Computed values

## Cu<sub>3</sub>GeO<sub>2</sub>(PO<sub>4</sub>)<sub>2</sub> (space group P2<sub>1</sub>/m), T/K = 600
r2SCAN results
lattice thermal conductivity (a): 1.7 W/(m K)
lattice thermal conductivity (b): 1.7 W/(m K)
lattice thermal conductivity (c): 1.3 W/(m K)

## post-perovskite MgGeO3 (space group Cmcm), Ge on Mg's site, in the growth that favours it most
r2SCAN with HSE06 band edges results
remark: further charges may be stable
formation energy with Fermi level at valence band top (charge 0): 1.59 eV